When a surface Mo atom (bonded to 2 O and 10 Mo, and to O and C of the adsorbate; 1.1 Å below the adsorbate-free surface's top heavy atom) beside reacted tricarbonyl(1,3-cyclohexadiene)ruthenium (split into C8H8O2Ru (on Mo and O) and CO (on Mo)) on 0.5 ML O(3-fold hollow)/Mo(110)-(2×1) (surface concentration Γ = 0.89 nm⁻²) is calculated with r2SCAN ΔSCF on r2SCAN+rVV10 geometries (remark: its lab check passed, but had no case like this; other products may be lower), the Mo 3d5/2 binding energy (referenced to the Fermi level, calibrated to one measured line) is 228.38 eV, the Mo 3d5/2 CLS relative to the substrate component is 0.48 eV, the initial-state contribution to the Mo 3d5/2 core-level shift relative to the substrate peak is 0.58 eV and the core-hole screening contribution to the Mo 3d5/2 BE shift relative to the substrate signal is -0.10 eV.